{"compound": "Se2S", "space_group": "P1", "method": "r2SCAN and r2SCAN+rVV10", "remark": "signs depend on the cell's orientation", "linear electrooptic coefficient r22 (electronic only) [pm/V]": -3.03, "linear electrooptic coefficient r11 (electronic only) [pm/V]": -0.79, "linear electrooptic coefficient r12 (electronic only) [pm/V]": -0.22, "linear electrooptic coefficient r33 (electronic only) [pm/V]": -0.37, "linear electrooptic coefficient r31 (electronic only) [pm/V]": -0.01, "linear electrooptic coefficient r51 (electronic only) [pm/V]": -0.28}
{"compound": "Ba12Cl5F19", "space_group": "P-62m", "method": "r2SCAN", "remark": "signs depend on the cell's orientation", "linear electrooptic coefficient r11 (electronic only) [pm/V]": -0.07}
{"compound": "CaZnSn intermetallic", "space_group": "P63mc", "method": "PBEsol + spin-orbit coupling", "plasma frequency along the a axis [eV]": 2.4, "ħω_p,c [eV]": 1.6}
{"compound": "gallium aluminum antimonide Ga3AlSb4", "space_group": "P-43m", "method": "r2SCAN", "temperature coefficient of the valence band edge at 300 K (fixed lattice) [meV/K]": 0.13, "fixed-lattice zero-point renormalisation of the valence band edge [meV]": 16, "VB edge energy shift ΔE_v at 300 K excluding lattice expansion [meV]": 44}